crystal	case	method	remark	result
reaction Ru(CH3)Cp(CO)2* → Ru(cyclo[CCHCHCHCH])(CH3)(CO)2* + H* on Ru(0001) precovered with 10.1 H per nm²	supercell area of 1.59 nm²	harmonic transition-state theory on rev-vdW-DF2	this method missed its lab check on clean surfaces' barriers; the search may have missed a lower arrangement of the layer; may be too fast, as any rise to the separated fragments isn't counted	lg(k_fwd/s⁻¹) at 200 °C 9.7; lg(k_fwd/s⁻¹) at 300 °C 10.3; lg(k_fwd/s⁻¹) at 400 °C 10.7; log₁₀ of the reaction probability per gas-surface collision at 300 °C, without blocking by the layer 0.0
reaction Ir(MeCp)(cod)* + O* → Ir(MeCp)* + cyclo[CH(O)CH2CH2CHCHCH2CH2CH]* on Ir(100)	cod: 1,5-cyclooctadiene	harmonic transition-state theory on optB88-vdW//rev-vdW-DF2	the same calculation in rev-vdW-DF2 missed its lab check on barriers; the path may rise further; only an estimate, as no saddle converged; further bonds break past the saddle	log10 of the forward rate coefficient in s⁻¹ per surface site at 200 °C, for unit coverages of the reactants -7.5; log10 of the forward rate coefficient in s⁻¹ per surface site at 300 °C, for unit coverages of the reactants -3.7; log10 of the forward rate coefficient in s⁻¹ per surface site at 400 °C, for unit coverages of the reactants -1.0; log10 of the backward rate constant in site⁻¹ s⁻¹ at 300 °C and unit coverages -28.2
the reaction AlH3(N(CH3)3)* → AlH2(N(CH3)3)* + H* on Rh(111) precovered with 1.3 hfac per nm²	1.57 nm² cell, hfac: hexafluoroacetylacetonate	harmonic transition-state theory on rev-vdW-DF2	this method missed its lab check on clean surfaces' barriers; it may split as it lands; may be too fast, as any rise to the separated fragments isn't counted	lg(k_fwd/s⁻¹) at 200 °C 12.9; lg(k_fwd/s⁻¹) at 300 °C 13.0; lg(k_fwd/s⁻¹) at 400 °C 13.0
reaction Ni(tmeda)* → Ni(CH3N(CH2)CH2CH2N(CH3)CH3)* + H* on Al-terminated NiAl(100)	tmeda: tetramethylethylenediamine	harmonic transition-state theory on RPBE//rev-vdW-DF2	the barrier may be too low, as DFT didn't follow the whole path	lg(k_fwd/s⁻¹) at 200 °C 0.2; lg(k_fwd/s⁻¹) at 300 °C 2.4; lg(k_fwd/s⁻¹) at 400 °C 4.0; log10 of the backward rate constant in site⁻¹ s⁻¹ at 300 °C and unit coverages -3.8
the reaction SiClCH3* → SiCH3* + Cl* on Si/Ti-terminated C54-TiSi2(131) (axes a < b < c)	-	harmonic transition-state theory on rev-vdW-DF2	this method missed its lab check on barriers	lg(k_fwd/s⁻¹) at 200 °C 11.4; lg(k_fwd/s⁻¹) at 300 °C 11.5; lg(k_fwd/s⁻¹) at 400 °C 11.6; log10 of the backward rate constant in site⁻¹ s⁻¹ at 300 °C and unit coverages 2.8
elementary step MoF6* → MoF5* + F* on the Si termination of Mo3Si(110) at 5.2 nm⁻² I precoverage	supercell area of 1.35 nm²	harmonic transition-state theory on rev-vdW-DF2	this method missed its lab check on clean surfaces' barriers; may be too fast, as any rise to the separated fragments isn't counted	lg(k_fwd/s⁻¹) at 200 °C 8.0; lg(k_fwd/s⁻¹) at 300 °C 8.8; lg(k_fwd/s⁻¹) at 400 °C 9.3
CH3N(CH)CHC(CH2)O* → CH3NCHC(CH2)O* + CH* on the Ni/Si-terminated NiSi(010) surface (b < a < c)	-	harmonic transition-state theory on RPBE//rev-vdW-DF2	-	lg(k_fwd/s⁻¹) at 200 °C -0.8; lg(k_fwd/s⁻¹) at 300 °C 1.5; lg(k_fwd/s⁻¹) at 400 °C 3.2; log10 of the backward rate constant in site⁻¹ s⁻¹ at 300 °C and unit coverages -3.9
Si3H8(a) → SiH3SiHSiH3(a) + H(a) on Si-terminated t-MoSi2(112) predosed to a coverage of 5.6 I atoms/nm²	supercell area of 1.24 nm²	harmonic transition-state theory on optB88-vdW//rev-vdW-DF2	the same calculation in rev-vdW-DF2 missed its lab check on clean surfaces' barriers; the surface itself rearranges; the barrier may be far too high, as the path may not begin at the reactant's lowest pose; the layer rearranges into a higher form than its reference, and a lower one may exist; the search may have missed a lower arrangement of the layer	lg(k_fwd/s⁻¹) at 200 °C -1.7; lg(k_fwd/s⁻¹) at 300 °C 0.7; lg(k_fwd/s⁻¹) at 400 °C 2.4
reaction NbCp2* + H* → Nb(Cp)* + CpH* on Si-terminated NbSi2(10-12)	-	harmonic transition-state theory on RPBE//rev-vdW-DF2	an adsorbate's ring lies on the surface, and has nearly left its metal; a lower path, on which other bonds change too, may exist; the barrier may be far too high, as the path may not begin at the reactant's lowest pose; the path's real top is probably higher; only an estimate, as no saddle converged	log10 of the forward rate coefficient in s⁻¹ per surface site at 200 °C, for unit coverages of the reactants 0.2; log10 of the forward rate coefficient in s⁻¹ per surface site at 300 °C, for unit coverages of the reactants 2.5; log10 of the forward rate coefficient in s⁻¹ per surface site at 400 °C, for unit coverages of the reactants 4.1
the reaction MoH2Cp2* → MoH2(cyclo[CCHCHCHCH])(Cp)* + H* on Mo(110) precovered with 4.6 NH per nm²	1.75 nm² cell	harmonic transition-state theory on RPBE//rev-vdW-DF2	an adsorbate's ring lies on the surface, and has nearly left its metal; the barrier may be too high, as the path starts above the reactants' lowest state; may be too fast, as any rise to the separated fragments isn't counted	lg(k_fwd/s⁻¹) at 200 °C 0.8; lg(k_fwd/s⁻¹) at 300 °C 3.0; lg(k_fwd/s⁻¹) at 400 °C 4.6
the reaction Cu(hfac)2* → Cu(CF3C(O)CC(CF3)O)(hfac)* + H* on Al-terminated θ-CuAl2(001) precovered with 10.9 H per nm²	1.83 nm² cell, hfac: hexafluoroacetylacetonate	harmonic transition-state theory on r²SCAN+rVV10//rev-vdW-DF2	the same calculation in rev-vdW-DF2 missed its lab check on clean surfaces' barriers; the surface itself rearranges; the layer rearranges into a higher form than its reference, and a lower one may exist; it may split as it lands; the barrier may be too high, as the path starts above the reactants' lowest state; a lower path, on which other bonds change too, may exist; may be too fast, as any rise to the separated fragments isn't counted; further bonds break past the saddle	lg(k_fwd/s⁻¹) at 200 °C -27.0; lg(k_fwd/s⁻¹) at 300 °C -19.8; lg(k_fwd/s⁻¹) at 400 °C -14.7
reaction of adsorbed Al(C2H5)3I with adsorbed ZrI3 to adsorbed Al(C2H5)2I and adsorbed Zr(C2H5)I3 on Al-terminated D0₂₃-ZrAl3(110)	-	harmonic transition-state theory on RPBE//rev-vdW-DF2	a reactant or product has no intact minimum	log10 of the forward rate coefficient in s⁻¹ per surface site at 200 °C, for unit coverages of the reactants 1.6; log10 of the forward rate coefficient in s⁻¹ per surface site at 300 °C, for unit coverages of the reactants 3.3; log10 of the forward rate coefficient in s⁻¹ per surface site at 400 °C, for unit coverages of the reactants 4.5